Simulation summary

| Compound | Symmetry | Case | Method | Remark | Result | experimental value |
|---|---|---|---|---|---|---|
| W₂Ni | No. 140 | - | revTPSS | - | density of electronic states g(E) within roughly 0.2 eV on either side of the Fermi level 1.017 states/eV per atom | - |
| yttrium disilicate (Y₂Si₂O₇) | No. 227 | - | DFT (PBEsol) | - | bulk modulus B0 235 GPa | Y2Si2O7 (γ, P21/c): bulk modulus 112 GPa (ceramic) |
| LiAg₂Al₃O₆ | No. 12 | lattice parameters set to LiAg₂Ga₃O₆ values | DSH | - | calculated electronic band gap 4.08 eV | - |
| La₂Rh | No. 58 | - | rev-vdW-DF2 | doubtful: it includes the strain energy of another functional's geometry | formation energy from the elements -0.50 eV/atom | - |